{"compound": "a-SiO₂ (4.1 OH/nm²)", "system": "N atom (in C11H24HfN3; bonded to H, 2 C and Hf; donating an H bond to O) of reacted HfCp(NMe2)3 (turned into C11H24HfN3 (with H from the slab, on O)), adsorbed at an areal density of 0.69/nm²", "method": "HSE06 ΔSCF on r2SCAN+rVV10 geometries", "remark": "not checked against measurements; one small patch, and a learned potential made the glass; the surface is metastable, as it has a lower form; other products may be lower", "N 1s CLS referenced to N bonded to 2 C and Hf in free CpHf(NMe2)3, average of 3 like atoms [eV]": 2.24}
{"compound": "RuCp2 adsorbed on bare β-Si3N4(0001)", "system": "coverage 0.67 per nm², intact", "method": "r2SCAN+rVV10", "remark": "partly dissociated, with a bond stretched by over 18%; the surface is metastable, as it has a lower form", "Q_Bader(adsorbate), net [e]": 0.11, "ΔE_vac on adsorption [eV]": -1.40}
{"compound": "delta-ZnCl₂ (100)", "system": "reaction Zn(OH)* + Cl* + H2O(g) → Zn(OH)2* + HCl(g) at a top Zn atom (originally bonded to 4 Cl), lateral cell area of 1.82 nm²", "method": "rev-vdW-DF2//r2SCAN+rVV10", "remark": "not checked against measurements; a state may be metastable", "ΔE of ligand uptake [eV]": 0.45}
{"compound": "interstitial H near the interface of Al2O3 on In-terminated InP(001)", "system": "1.7 Å into the InP from interface 2, the lower cation-terminated (001) face of InP against Al2O3, bonded to 1 P at charge +1, bonded to 1 P at charge -1", "method": "HSE06", "remark": "one site in one model; a metastable level; its depth differs with its charge; this method missed its lab check", "0/-1 CTL relative to the InP VBM [eV]": 1.32, "trap depth below the InP conduction band edge, 0/-1 transition [eV]": 0.00, "0/-1 trap level above the valence band edge of amorphous Al₂O₃ [eV]": 2.62, "separation between the amorphous Al₂O₃ conduction-band edge and the 0/-1 trap level, E_C − E_t [eV]": 2.82}
{"compound": "polar orthorhombic (Pca21) HfO2 with S on 3.12% of the anion sites", "system": "stress-free, Hf32O62S2 cell", "method": "PBEsol", "average clamped static dielectric constant": 23.2, "clamped static relative permittivity along a (long axis)": 21.0, "strain-clamped static dielectric constant ε_bb": 25.2, "low-frequency dielectric constant along [001], the polar axis, at constant strain": 23.3}
{"compound": "a-GaZnO (Ga:Zn = 1:5)", "system": "Zn atom (bonded to 4 O; 3.00 Å from the defect) at an O vacancy with one H 2.1 Å away (charge -1; as H on metal; the missing O was bonded to 1 Ga and 2 Zn; the metals nearest to the vacant site are Ga at 1.4 Å, Zn at 1.7 Å, Zn at 1.7 Å, Zn at 2.9 Å and Ga at 3.2 Å)", "method": "HSE06 on r2SCAN geometries", "remark": "such values missed their lab check; a learned potential made the glass; metals trap two of the electrons, and in HSE06 such forms are almost never as stable as charge +1; the sign means little, as η is near 1", "C_Q(⁶⁷Zn) [MHz]": 20.4}
{"compound": "Si(100)-(2×1), with one OH and one H on each dimer, and every OH on the same side of the row", "system": "reaction O-H* + Ti(NMe2)4 → O-Ti(NMe2)3* + HNMe2 (first ligand exchange), 1.18 nm² cell", "method": "RPBE//r2SCAN+rVV10", "remark": "not checked against measurements", "adsorption energy E_ads of the reactant (negative = exothermic) [eV]": 0.95, "reaction energy from separated reactants to separated products [eV]": -0.59, "reaction energy from separated reactants to separated products at the most favorable site found [eV]": -0.72, "ΔE (separated reactants → adsorbed products, before desorption) [eV]": -0.01, "desorption energy of the gas-phase product [eV]": -0.58}
{"compound": "O migration along the Σ9 (221)[11̄0] symmetrical tilt grain boundary in fcc Au", "method": "RPBE", "remark": "the same calculation in r2SCAN missed its lab check", "interstitial O E_m ∥ [11̄0] [eV]": 0.20, "interstitial O E_m ∥ [114̄] [eV]": 0.62}
{"compound": "Sr-doped rock-salt CaO (2 Sr replacing Ca in 16 formula units)", "system": "one quasi-random cell, stress-free, space group Fmmm", "method": "r2SCAN+rVV10", "remark": "not checked against measurements", "mean bond distance around Sr [angstrom]": 2.482, "min. Sr bond length [angstrom]": 2.470, "effective co-ordination number of strontium": 6, "maximum deviation of strontium from its ideal crystallographic position [angstrom]": 0.01, "mean bond distance around Ca [angstrom]": 2.402, "min. Ca bond length [angstrom]": 2.334}
{"compound": "rutile TiO₂", "space_group": "P4₂/mnm, #136", "system": "Cu substitutional on Ti (CuTi), total magnetic moment 4 μB for q = +1 and 3 μB for q = 0", "method": "HSE06", "remark": "the same atoms are lower as another defect; depends on the cell's size", "total mass-weighted distortion ΔQ (+1/0) [amu^½ Å]": 3.44, "maximum atomic displacement between charge states +1 and 0 [angstrom]": 0.24}
{"compound": "4H-SiC", "system": "P-C pair (P_Si–Cᵢ), most stable geometry for each charge state", "method": "HSE06", "remark": "not checked against measurements", "V_rel (q = 0) [Å^3]": 9.6, "dE_f/dε for biaxial strain in the (001) plane, tension positive, q = 0 [meV/%]": -364, "strain sensitivity of the defect formation energy under [100] uniaxial tensile stress, signed minimum over orientations (q = 0) [meV/%]": -228, "strain sensitivity of the defect formation energy under [100] uniaxial tensile stress, signed maximum over orientations (q = 0) [meV/%]": 24}
{"compound": "Pd_2 on clean GaAs(110)", "system": "most stable structure located, not reacted with the substrate", "method": "HSE06+D3(BJ)//r2SCAN+rVV10", "remark": "the same calculation in r2SCAN+rVV10 missed its lab check; an atom lies within the surface", "average adatom–adatom binding energy per atom of the cluster, isolated-adatom reference (positive = attractive) [eV]": -0.15, "energy to remove one atom from the cluster as an isolated adatom [eV]": -0.31, "E_b/n relative to isolated gas-phase atoms (positive = bound) [eV]": 3.35}